formula  symmetry  method  remark  enthalpy of mixing ΔH_mix from the I4/mmm end members Ir4Cd3Si and Ir4Mg3Si [meV per atom]
Ir4MgCd2Si  No. 38  r2SCAN-L  doubtful: it includes the strain energy of another functional's geometry  -6.673